Computed values

formula  space group  functional  result
HgMgTh  #189  DFT (r2SCAN)  average volume of thorium atoms by Bader partitioning 27.7 Å³; average volume of magnesium atoms by Bader partitioning 8.3 Å³; average volume of mercury atoms by Bader partitioning 41.2 Å³
CdMgO8Pu2  #65  r²SCAN+U  average volume of magnesium atoms by Bader partitioning 5.0 Å³; average volume of cadmium atoms by Bader partitioning 13.8 Å³; average volume of plutonium atoms by Bader partitioning 14.2 Å³; average volume of oxygen atoms by Bader partitioning 13.7 Å³
CuRhY  #187  DFT (r2SCAN)  average volume of yttrium atoms by Bader partitioning 15.0 Å³; average volume of rhodium atoms by Bader partitioning 23.9 Å³; average volume of copper atoms by Bader partitioning 16.9 Å³
C8H8INO  P21/c  r²SCAN+rVV10  average volume of carbon atoms by Bader partitioning 10.1 Å³; average volume of hydrogen atoms by Bader partitioning 6.1 Å³; average volume of oxygen atoms by Bader partitioning 17.6 Å³; average volume of nitrogen atoms by Bader partitioning 13.5 Å³; average volume of iodine atoms by Bader partitioning 48.5 Å³